- TlBiMnCl6 (space group P-31c): HSE06 calculated E$_{g}$ (direct) 4.33 eV, calculated band gap with SOC 3.28 eV